First-principles data

| Formula | Space group | System | Theory | Remark | Surface energy γ [J/m2] |
|---|---|---|---|---|---|
| rhombohedral ordered Sc₀.₅Ga₀.₅N | R-3m | (11-20) surface plane, film thickness 7.8 Å | DFT-PBEsol | - | 2.39 |
| trigonal AuNiPdSn | P3m1 | (11-20) surface plane, film thickness 4.0 Å | DFT-PBE | doubtful: it includes the strain energy of another functional's geometry | 0.87 |
| trigonal ordered InAs₀.₅Sb₀.₅ | P3m1 | (11-20) surface plane, film thickness 6.7 Å | DFT (LDA) | doubtful: it includes the strain energy of another functional's geometry | 0.53 |
| cubic scandium mononitride | - | (0 0 1) surface plane, film thickness 11.2 Å | DFT-PBE | - | 1.17 |